Calculated properties

## tetragonal CoCsO2 (space group I-42d)
r²SCAN linear response, mean field results
molecular-field Néel point from a linear-response calculation: 855 K

## K2CoPdF6 (space group P4/m)
r²SCAN linear response, mean field results
molecular-field Néel point from a linear-response calculation: 641 K

## rhombohedral Pd2KF6 (space group R-3), transition: Néel
r²SCAN linear response results
molecular-field Néel point from a linear-response calculation: 816 K
Weiss temperature from linear-response exchange parameters: -688 K
magnon bandwidth from linear-response theory: 400 meV
magnon velocity v_m calculated by the linear-response method: 45.6 km/s

## orthorhombic MnSiN2 (space group Pna21), transition: Néel
r²SCAN linear response results
molecular-field Néel point from a linear-response calculation: 892 K
Weiss temperature from linear-response exchange parameters: -1094 K
magnon bandwidth from linear-response theory: 99 meV
magnon velocity v_m calculated by the linear-response method: 32.6 km/s

## monoclinic Cr2Fe3F15 (space group C2/c), transition: Néel
r²SCAN+U linear response results
molecular-field Néel point from a linear-response calculation: 462 K
Weiss temperature from linear-response exchange parameters: -378 K
magnon bandwidth from linear-response theory: 53 meV